With transition-state theory on rev-vdW-DF2//r2SCAN+rVV10, we obtain for the reaction O-H* + SiH2I2 → O-SiHI2* + H2 on a-SiO2 slab with 4.1 surface OH per nm² (1.45 nm² cell, gas at 10 Pa) (remark: this method missed its lab check on sticking probabilities; one patch of a glass that a learned potential made; the slab has a lower form; with estimated vibrations) a common logarithm of the net per-site reaction rate in s⁻¹ at 150 °C, competition from other reactions ignored of -9.3, a common logarithm of the net per-site reaction rate in s⁻¹ at 250 °C, competition from other reactions ignored of -7.8, a common logarithm of the net per-site reaction rate in s⁻¹ at 350 °C, competition from other reactions ignored of -6.7 and a common logarithm of the net per-site reaction rate in s⁻¹ at 450 °C, competition from other reactions ignored of -5.9.